{"compound": "ordered BaThSb0.5As1.5", "space_group": "R-3m", "method": "r2SCAN+rVV10", "bulk modulus [GPa]": 59}
{"compound": "Zr6Co5Bi6", "space_group": "Pmm2", "method": "r2SCAN", "calculated band gap [eV]": 0.00}
{"compound": "Ag15ZnSiP15N32", "space_group": "I-4", "method": "r2SCANh", "volume [Å³/atom]": 10.9}
{"compound": "Os2FeSb", "space_group": "Fm-3m", "method": "r2SCAN", "density [g/cm³]": 15.36, "energy above competing phases [meV/atom]": 413, "cohesive energy [eV/atom]": 5.47, "states at Fermi level [per eV per atom]": 0.59}